Ti₃Co₃Cu₄ intermetallic in P3m1 | EAM (force field) (remark: doubtful: it relaxed to a cell whose proportions differ from the given one's by over 8%) | bulk elastic modulus: 102 GPa
CuAs2O6 in P-1 | LMBJ | net spin moment: 0.11 μ_B/atom